## Ca2AlSi3 (Imm2)
HSE06 results
density of states within about 0.2 eV of the Fermi level: 0.281 states/eV per atom

## NiAu$_{2}$Sn$_{2}$ (P$\bar{6}$m2)
PBEsol results
density of states within about 0.2 eV of the Fermi level: 0.361 states/eV per atom
shear modulus (Hill average): 28.96 GPa
Young's modulus (Hill average): 80.23 GPa
elastic constant C11: 155.1 GPa
elastic constant C12: 99.07 GPa
elastic constant C13: 83.12 GPa

## NbRh$_{2}$ (Cmcm), with the lattice vectors of WRh$_{2}$
r²SCAN results
density of states within about 0.2 eV of the Fermi level: 0.854 states/eV per atom

## NiAs-type SnCu
vdW-DF-cx results
density of states within about 0.2 eV of the Fermi level: 0.332 states/eV per atom
mean Fermi velocity: 11.59 10⁵ m/s

## V$_{5}$Mo (Cmmm)
LDA results
density of states within about 0.2 eV of the Fermi level: 1.360 states/eV per atom

## TiRh2Al3 (Pm)
r2SCAN+SOC results
density of states within about 0.2 eV of the Fermi level: 0.464 states/eV per atom

## V$_{2}$W$_{3}$C$_{5}$ (Amm2)
AM05 results
density of states within about 0.2 eV of the Fermi level: 0.614 states/eV per atom

## SrHgCu$_{2}$As$_{2}$ (P$\bar{3}$m1)
BEEF-vdW results
density of states within about 0.2 eV of the Fermi level: 0.330 states/eV per atom